When a (101̄0)-oriented Mn₃Sn surface in P6₃/mmc (13.9 Å thick layer) is calculated with PBEsol (remark: doubtful), the avg. NN distance rNN is 2.433 angstrom, the geometric slab thickness excluding atomic radii is 12.75 angstrom and the shortest interatomic distance d_min is 2.280 angstrom.
When a (100)-oriented CeAgAs₂ surface in P4/nmm (4.0 Å thick layer) is calculated with PBEsol, the avg. NN distance rNN is 2.643 angstrom, the geometric slab thickness excluding atomic radii is 3.368 angstrom and the shortest interatomic distance d_min is 2.529 angstrom.
When the (11-20) surface of BaCu2In in R-3m (4.5 Å film) is calculated with r2SCAN, the avg. NN distance rNN is 2.681 angstrom, the geometric slab thickness excluding atomic radii is 2.666 angstrom and the shortest interatomic distance d_min is 2.452 angstrom.
When the (110) surface of Hf4Pd in I4/mmm (9.0 Å film) is calculated with r2SCAN, the avg. NN distance rNN is 2.851 angstrom, the geometric slab thickness excluding atomic radii is 6.649 angstrom and the shortest interatomic distance d_min is 2.709 angstrom.
We ran r2SCAN on a (001)-oriented CsC₂N₅ surface in C2/c (9.0 Å thick layer) and found that its avg. NN distance rNN is 1.527 angstrom, its geometric slab thickness excluding atomic radii is 6.380 angstrom and its shortest interatomic distance d_min is 1.156 angstrom.
When a (001)-oriented ZrPdGe surface in Pnma (11.5 Å thick layer) is calculated with r2SCAN, the avg. NN distance rNN is 2.617 angstrom, the geometric slab thickness excluding atomic radii is 10.15 angstrom and the shortest interatomic distance d_min is 2.518 angstrom.
We ran r2SCAN on a (100)-oriented TaFeSi surface in Pnma (12.2 Å thick layer) (remark: doubtful) and found that its avg. NN distance rNN is 2.409 angstrom, its geometric slab thickness excluding atomic radii is 12.20 angstrom and its shortest interatomic distance d_min is 2.284 angstrom.
We ran PBEsol on a (001)-oriented LaFeSi₂ surface in Cmcm (8.0 Å thick layer) and found that its avg. NN distance rNN is 2.436 angstrom, its geometric slab thickness excluding atomic radii is 6.283 angstrom and its shortest interatomic distance d_min is 2.219 angstrom.
When the (100) surface of ScNi2Al2 in P4/nmm (5.7 Å film) is calculated with r2SCAN, the avg. NN distance rNN is 2.404 angstrom, the geometric slab thickness excluding atomic radii is 4.051 angstrom and the shortest interatomic distance d_min is 2.263 angstrom.
We ran HSE06 on the (100) surface of Cs2SnCl2At2 in I4/mmm (13.9 Å film) and found that its avg. NN distance rNN is 3.138 angstrom, its geometric slab thickness excluding atomic radii is 11.34 angstrom and its shortest interatomic distance d_min is 2.651 angstrom.
When a (0001)-oriented Pd₆Ga₈Al surface in R3̄ (10.3 Å thick layer) is calculated with r2SCAN, the avg. NN distance rNN is 2.533 angstrom, the geometric slab thickness excluding atomic radii is 8.626 angstrom and the shortest interatomic distance d_min is 2.496 angstrom.
We ran r2SCAN on a (110)-oriented Ru₂PtGa₃ surface in P4/mmm (8.6 Å thick layer) and found that its avg. NN distance rNN is 2.553 angstrom, its geometric slab thickness excluding atomic radii is 6.679 angstrom and its shortest interatomic distance d_min is 2.485 angstrom.
When a (010)-oriented SrYAuSe₃ surface in P2₁/m (4.1 Å thick layer) is calculated with HSE06, the avg. NN distance rNN is 2.694 angstrom, the geometric slab thickness excluding atomic radii is 3.603 angstrom and the shortest interatomic distance d_min is 2.538 angstrom.
When a (112̄0)-oriented Au₃Ag₃In₂ surface in P3m1 (4.4 Å thick layer) is calculated with PBEsol, the avg. NN distance rNN is 2.775 angstrom, the geometric slab thickness excluding atomic radii is 3.457 angstrom and the shortest interatomic distance d_min is 2.702 angstrom.
When a (100) film of SrCuZnGe2 (about 9 Å thick (on the ordered crystal's own axes), with Cd for the outermost Zn) is calculated with PBEsol, the avg. NN distance rNN is 2.623 angstrom, the thickness d from the bottommost to the topmost atom is 7.269 angstrom and the minimum distance d_min from a substitution site to any atom in the rest of the slab is 2.673 angstrom.
When a (010)-oriented CoNiAs surface in Pnma (7.0 Å thick layer) is calculated with r2SCAN, the avg. NN distance rNN is 2.277 angstrom, the geometric slab thickness excluding atomic radii is 5.504 angstrom and the shortest interatomic distance d_min is 2.231 angstrom.
When a (101̄1)-oriented Ag₇Cu₂ surface in P3̄m1 (9.7 Å thick layer) is calculated with r2SCAN, the avg. NN distance rNN is 2.693 angstrom, the geometric slab thickness excluding atomic radii is 9.654 angstrom and the shortest interatomic distance d_min is 2.398 angstrom.
We ran PBEsol on a (101̄0)-oriented BaCa₆ surface in R3̄ (9.5 Å thick layer) and found that its avg. NN distance rNN is 3.685 angstrom, its geometric slab thickness excluding atomic radii is 8.216 angstrom and its shortest interatomic distance d_min is 3.647 angstrom.
We ran PBEsol on a (0001) slab of Au₂Ag₃ (~12 Å thick ({111} of the parent cubic lattice), outermost Ag replaced by Cu) and found that its avg. NN distance rNN is 2.670 angstrom.
When a (001)-oriented CaCl2-type PtO₂ surface (4.7 Å thick layer) is calculated with r2SCAN, the avg. NN distance rNN is 1.945 angstrom, the geometric slab thickness excluding atomic radii is 3.201 angstrom and the shortest interatomic distance d_min is 1.929 angstrom.
When a (100)-oriented Ba₃Al₂Sn₂ surface in Immm (11.4 Å thick layer) is calculated with r2SCAN, the avg. NN distance rNN is 3.079 angstrom, the geometric slab thickness excluding atomic radii is 9.674 angstrom and the shortest interatomic distance d_min is 2.548 angstrom.
When a (112̄0) slab of Zr₄GeC₂As (≈8 Å thick, Zr → Hf substitution at the outermost Zr sites) is calculated with PBEsol, the avg. NN distance rNN is 2.327 angstrom, the thickness d from the bottommost to the topmost atom is 7.353 angstrom and the minimum distance d_min from a substitution site to any atom in the rest of the slab is 2.165 angstrom.
When a (112̄0)-oriented In₃GaPAs₃ surface in P3m1 (6.3 Å thick layer) is calculated with HSE06, the avg. NN distance rNN is 2.523 angstrom, the geometric slab thickness excluding atomic radii is 4.806 angstrom and the shortest interatomic distance d_min is 2.416 angstrom.
When the (110) surface of Cr3C2 in Cmcm (10.7 Å film) is calculated with r2SCAN, the avg. NN distance rNN is 1.929 angstrom, the geometric slab thickness excluding atomic radii is 9.468 angstrom and the shortest interatomic distance d_min is 1.865 angstrom.